Simulation summary

Al6PAs5 [Pm] / LDA / electron effective mass 0.31 m_e
HfZr3O8 [Amm2], +1.5% uniaxial strain along [100] / PBEsol / electron effective mass 0.79 m_e
Sc2AsPO8 [I-4m2], +1% uniaxial strain along [100] / PBE (remark: doubtful) / electron effective mass 0.90 m_e
GeSc4Te7 [P-3m1] / PBEsol / electron effective mass 0.60 m_e